DFT results

crystal	space group	system	method	remark	valence band maximum below the vacuum level [eV]
Lu₂TiO₅	Cmcm	(110) slab	r2SCAN meta-GGA	-	5.80
MgCdZn2S4	I-42m	(102) surface	r2SCAN meta-GGA	-	6.42
Er₂(SO₄)₃	Pbcn	(100) slab	r2SCAN meta-GGA	4f levels left out	7.97
Sb2OSeS	C2/m	(100) surface	r2SCAN+rVV10	-	5.32
high-temperature BaSiO₃	-	(001) slab	r2SCAN meta-GGA	-	5.14
RbCd₄P₃	P4/mmm	(001) slab	r2SCAN+rVV10	-	2.37
TiSn₂O₆	P4₂/mnm	(110) slab	r2SCAN meta-GGA	-	7.70
B1 RbBr	-	(100) slab	r2SCAN meta-GGA	-	6.13
CdGa₄As₄S	R3m	(112̄0) slab	r2SCAN+rVV10	-	5.35
Si₂Se	P2₁2₁2	(001) slab	r2SCAN+rVV10	-	4.74
Pb3GeO5	P21	(101) surface	r2SCAN+rVV10	-	5.51
Ba₅Bi₂O₂	P4/mmm	(112) slab	r2SCAN+rVV10	-	3.06